{"formula": "C on Si's site near the interface of SiO2 on the polar faces of 4H-SiC (model 3)", "case": "0.8 Å into the 4H-SiC from interface 1, the Si face, (0001), of 4H-SiC against SiO2, at a site bonded to 3 C + 1 O", "xc": "DFT-HSE06", "remark": "one site in one model; this method missed its lab check", "(-1/-2) charge transition level above the a-SiO2 VBM [eV]": 5.53, "trap level (-1/-2) below EC of a-SiO2 [eV]": 1.95}
{"formula": "Ge dangling bond with two Ge and one O back bonds near the Ge(001)/SiO2 interface", "case": "depth in Ge = 0.6 Å, relative to interface 1", "xc": "DFT-HSE06", "remark": "one site in one model; a metastable level; this method failed its lab check on Si and SiC", "(0/-1) charge transition level above the a-SiO2 VBM [eV]": 3.42, "trap level (0/-1) below EC of a-SiO2 [eV]": 4.06}
{"formula": "Si vacancy close to the SiO2/strained Si0.75Ge0.25(110) interface (in-plane lattice constant of Si)", "case": "8.7 Å from interface 1 on the Si0.75Ge0.25 side, at a site with 3 Ge and 1 Si nearest neighbours", "xc": "DFT-HSE06", "remark": "one site in one model; one charge is only metastable; not converged with the cell's size; this method missed its lab check", "(+1/0) charge transition level above the a-SiO2 VBM [eV]": 3.63, "trap level (+1/0) below EC of a-SiO2 [eV]": 3.84}
{"formula": "V_Ga near the interface of SiO2 on the polar faces of GaN", "case": "5.9 Å into GaN from interface 1, Ga-polarity (0001) face of GaN touching SiO2, 4 bonds to N", "xc": "DFT-HSE06", "remark": "one site in one model; the defect moves or rebonds away from this site; not converged with the cell's size; an unsure charge correction; this method missed its lab check", "(+3/+2) charge transition level above the a-SiO2 VBM [eV]": 1.86, "trap level (+3/+2) below EC of a-SiO2 [eV]": 5.61}